Q: What does HSE give for an N vacancy near the interface of SiO2 on the polar faces of GaN (3.9 Å into the GaN from interface 1, the Ga face, (0001), of GaN against SiO2, at a site bonded to 4 Ga) (remark: one site in one model; a metastable level; this method missed its lab check)?
A: The thermodynamic charge transition level ε(+2/+1) referenced to the GaN valence band maximum is 0.47 eV, the E_CBM(GaN) − ε(+2/+1) is 2.74 eV, the ε(+2/+1) − E_VBM, a-SiO₂ is 1.49 eV and the E_CBM(a-SiO₂) − ε(+2/+1) is 5.98 eV.